[r2SCAN meta-GGA] ordered Ta0.5Nb1.5Ni (Fmm2, no. 42): abs(CQ) for Ni = 9.10 MHz, highest pure quadrupole resonance frequency of nickel = 4.55 MHz
[r²SCAN+rVV10] C4H4F3LiO6S (P2_1/c, no. 14): abs(CQ) for S = 1.40 MHz, highest pure quadrupole resonance frequency of sulfur = 0.709 MHz
[r2SCAN meta-GGA] ZnZrMg (I4mm, no. 107): abs(CQ) for Zr = 8.47 MHz, highest pure quadrupole resonance frequency of zirconium = 2.54 MHz, Vzz(Zn) = -1.17 ×10²¹ V/m², (Vxx − Vyy)/Vzz at the Zn site = 0.00, abs(CQ) for Zn = 3.45 MHz, highest pure quadrupole resonance frequency of zinc = 1.03 MHz
[r2SCAN meta-GGA] CsAmS2O8 (P-3, no. 147): abs(CQ) for S = 4.81 MHz, highest pure quadrupole resonance frequency of sulfur = 2.40 MHz
[r²SCAN+rVV10] KCdSbCl6 (P312): abs(CQ) for Cl = 17.7 MHz, highest pure quadrupole resonance frequency of chlorine = 9.76 MHz
[r2SCAN meta-GGA] Rh9La2Ba (R-3m, no. 166): abs(CQ) for La = 16.7 MHz, highest pure quadrupole resonance frequency of lanthanum = 3.58 MHz
[r2SCAN meta-GGA] MoHf2B6 (P6/mmm, no. 191): abs(CQ) for Mo = 0.901 MHz, highest pure quadrupole resonance frequency of molybdenum = 0.270 MHz, Vzz(B) = -0.39 ×10²¹ V/m², (Vxx − Vyy)/Vzz at the B site = 0.22, abs(CQ) for B = 0.380 MHz, highest pure quadrupole resonance frequency of boron = 0.192 MHz
[r2SCAN meta-GGA] CoBaSi2 (R-3m, no. 166): abs(CQ) for Co = 44.8 MHz, highest pure quadrupole resonance frequency of cobalt = 9.59 MHz, Vzz(Si) = 2.60 ×10²¹ V/m², (Vxx − Vyy)/Vzz at the Si site = 0.00
[r2SCAN meta-GGA] TiLa4N5 (I4, no. 79): abs(CQ) for Ti = 14.2 MHz, highest pure quadrupole resonance frequency of titanium = 3.03 MHz
[r²SCAN+U] Au2NiGeO4 (P2/m, no. 10): abs(CQ) for Ge = 40.9 MHz, highest pure quadrupole resonance frequency of germanium = 6.59 MHz
[r2SCAN meta-GGA] Mn2HfGe2 (I4/mmm, no. 139): abs(CQ) for Mn = 27.5 MHz, highest pure quadrupole resonance frequency of manganese = 8.24 MHz, Vzz(Ge) = 3.96 ×10²¹ V/m², (Vxx − Vyy)/Vzz at the Ge site = 0.00, abs(CQ) for Ge = 18.8 MHz, highest pure quadrupole resonance frequency of germanium = 3.13 MHz
[r2SCAN meta-GGA] Nb6SrK2Cl18 (R-3, no. 148): abs(CQ) for Sr = 0.678 MHz, highest pure quadrupole resonance frequency of strontium = 0.113 MHz, Vzz(Nb) = -8.03 ×10²¹ V/m², (Vxx − Vyy)/Vzz at the Nb site = 0.05, abs(CQ) for Nb = 62.1 MHz, highest pure quadrupole resonance frequency of niobium = 10.4 MHz
[r²SCAN+U] PuNaK2Br6 (P2_1/c, no. 14): abs(CQ) for Na = 0.276 MHz, highest pure quadrupole resonance frequency of sodium = 0.142 MHz
[r²SCAN+rVV10] BeBa2As2 (Ibam, no. 72): abs(CQ) for Be = 0.023 MHz, highest pure quadrupole resonance frequency of beryllium = 0.012 MHz, Vzz(As) = -5.32 ×10²¹ V/m², (Vxx − Vyy)/Vzz at the As site = 0.46, abs(CQ) for As = 40.0 MHz, highest pure quadrupole resonance frequency of arsenic = 20.7 MHz
[r²SCAN+rVV10] Ba4As2IBr (P2/m): abs(CQ) for Br = 6.31 MHz, highest pure quadrupole resonance frequency of bromine = 3.33 MHz
[r²SCAN+U] Sr2CuB2O6 (C2/m, no. 12): abs(CQ) for Cu = 45.4 MHz, highest pure quadrupole resonance frequency of copper = 22.9 MHz, Vzz(B) = 2.73 ×10²¹ V/m², (Vxx − Vyy)/Vzz at the B site = 0.25, abs(CQ) for B = 2.68 MHz, highest pure quadrupole resonance frequency of boron = 1.36 MHz
[r²SCAN+U] Mn2Ba4O7 (Cmce, no. 64): abs(CQ) for Mn = 21.0 MHz, highest pure quadrupole resonance frequency of manganese = 5.61 MHz
[r2SCAN meta-GGA] Cu4MgGe2 (R-3m, no. 166): abs(CQ) for Ge = 7.25 MHz, highest pure quadrupole resonance frequency of germanium = 1.21 MHz
[r2SCAN meta-GGA] MoScO4F (C2/m, no. 12): abs(CQ) for Mo = 0.682 MHz, highest pure quadrupole resonance frequency of molybdenum = 0.196 MHz, Vzz(F) = 3.20 ×10²¹ V/m², (Vxx − Vyy)/Vzz at the F site = 0.71
[r²SCAN+rVV10] C8H8ClN3O5Ru (P-1, no. 2): abs(CQ) for Cl = 30.1 MHz, highest pure quadrupole resonance frequency of chlorine = 15.1 MHz
[r2SCAN meta-GGA] Sc4SiC2Bi (P-6m2): abs(CQ) for Bi = 845 MHz, highest pure quadrupole resonance frequency of bismuth = 141 MHz
[r²SCAN+U+rVV10] MnLiRbI4 (I-4, no. 82): abs(CQ) for Li = 0.024 MHz, highest pure quadrupole resonance frequency of lithium = 0.012 MHz, Vzz(Mn) = 7.25 ×10²¹ V/m², (Vxx − Vyy)/Vzz at the Mn site = 0.00, abs(CQ) for Mn = 57.8 MHz, highest pure quadrupole resonance frequency of manganese = 17.3 MHz
[r2SCAN meta-GGA] InPtPdGd (P6_3mc, no. 186): abs(CQ) for Pd = 59.8 MHz, highest pure quadrupole resonance frequency of palladium = 17.9 MHz, Vzz(In) = 17.4 ×10²¹ V/m², (Vxx − Vyy)/Vzz at the In site = 0.00, abs(CQ) for In = 324 MHz, highest pure quadrupole resonance frequency of indium = 54.1 MHz
[r2SCAN meta-GGA] Nb2V2GeSi (P4mm): abs(CQ) for Ge = 7.73 MHz, highest pure quadrupole resonance frequency of germanium = 1.29 MHz, Vzz(Si) = -1.13 ×10²¹ V/m², (Vxx − Vyy)/Vzz at the Si site = 0.00